First-principles data

With HSE06, we obtain for an added In atom (bonded to 5 O at 2.02 to 2.22 Å; 0.6 Å into the amorphous HfO2 from the interface) at In on Hf's site (charge +1; 0.6 Å into the amorphous HfO2 from the interface) in a stack of a-HfO2-coated a-InGaZn4O7 (remark: one small model of the interface; includes a wider rearrangement of the stack) an intrinsic-atomic-orbital (IAO) charge of In (ground state) of 1.14 e. Calculations on an In atom (bonded to 5 O at 2.04 to 2.32 Å; 3.2 Å from the defect's centre; 0.9 Å into the amorphous InGaZnO4 from the interface) at an O vacancy with added N (charge +4; spin moment 1 μB; 3.4 Å into the amorphous InGaZnO4 from the interface) in a stack of a-Al2O3-coated a-InGaZnO4 with HSE06 (remark: one small model of the interface; includes a wider rearrangement of the stack; an unsure alignment; atoms move off their sites; the defect has rebonded away from its first site) yield an intrinsic-atomic-orbital (IAO) charge of In (ground state) of 1.27 e.